FePt (Pmma) by r²SCAN -> reflectivity for light of wavelength 450 nm 58 %, reflectivity for light of wavelength 550 nm 61 %, reflectivity for light of wavelength 633 nm 58 %, reflectivity for light of wavelength 650 nm 58 %